interstitial B at the Σ3 (111)[1-10] symmetric tilt grain boundary in CsCl-type RuAl, 1.62 solute atoms per nm² by RPBE (remark: not checked against measurements) -> energy of segregation from the same kind of site in bulk RuAl to the most stable site (negative if bound) -0.11 eV